Computed values

r²SCAN+rVV10 run on SrFeO6I(11-20) surface [P312], thickness t = 10.4 Å (remark: not the ground state) finished: E_vac − E_VBM = 6.49 eV
DFT (PBEsol) run on K2CuNbS4(100) surface [Fddd], thickness t = 6.9 Å finished: surface energy γ = 1.09 J/m^2
DFT (PBEsol) run on Co3NiSi4 [P4/mmm], Fe_{Co} (site 3 of 3), x_Fe = 16.7% finished: cell parameter a = 3.896 Å, c = 5.555 Å, mean dopant–neighbour distance over the 8 closest atoms = 2.401 Å, per-atom volume change ΔV/V_0 = 0.164 %
DFT (r2SCAN) run on Ca3SiO4Br2(110) surface [P-1], thickness t = 8.8 Å finished: average nearest-neighbour interatomic distance = 2.064 Å, distance between the top and bottom atomic planes of the slab = 9.490 Å, shortest interatomic distance d_min = 1.587 Å
DFT (PBEsol) run on CaYRhGa [Amm2] finished: DOS near E_F (about ±0.2 eV) = 0.677 states/eV per atom, average electron speed at the Fermi level = 3.597 10⁵ m/s, polycrystalline shear modulus in the Voigt-Reuss-Hill approximation = 22.86 GPa, VRH Young's modulus = 61.31 GPa, Poisson's ratio ν_H in the Hill approximation = 0.341, aggregate compressional wave velocity V_P = 4.125 km s⁻¹
DFT (r2SCAN) run on Sc3IrGa5 [P31m] finished: cell parameter a = 6.635 Å, c = 4.098 Å
SOGGA run on Mg5Pt3 [P-1] finished: DOS near E_F (about ±0.4 eV) = 0.352 states/eV per atom
HSE12s run on Hf3S4SeTe [Cm], two-dimensional (2D) nanosheet, layer number N = 1 finished: E_vac − E_VBM = 5.56 eV